orthorhombic TaNiGe (Pnma) | DFT (PBEsol) | lowest plasma frequency of any direction 2.56 eV | highest plasma frequency of any direction 3.30 eV | plasma frequency along a 3.30 eV | plasma frequency along b 2.56 eV | plasma frequency along c 2.61 eV | root-mean-square Fermi velocity 3.06 10⁵ m/s
rhombohedral HfTiC2 (R-3m) | r2SCAN meta-GGA | lowest plasma frequency of any direction 3.74 eV | highest plasma frequency of any direction 3.89 eV | plasma frequency along a 3.74 eV | plasma frequency along b 3.74 eV | plasma frequency along c 3.89 eV | root-mean-square Fermi velocity 7.12 10⁵ m/s
monoclinic Y2Zr2N3 (C2/m) | r2SCAN meta-GGA | lowest plasma frequency of any direction 2.40 eV | highest plasma frequency of any direction 3.07 eV | plasma frequency along a 2.58 eV | plasma frequency along b 3.07 eV | plasma frequency along c 2.46 eV | root-mean-square Fermi velocity 3.65 10⁵ m/s
tetragonal ZrNi2Al5 (I4/mmm) | r2SCAN meta-GGA | lowest plasma frequency of any direction 2.87 eV | highest plasma frequency of any direction 4.74 eV | plasma frequency along a 4.74 eV | plasma frequency along b 4.74 eV | plasma frequency along c 2.87 eV | root-mean-square Fermi velocity 5.82 10⁵ m/s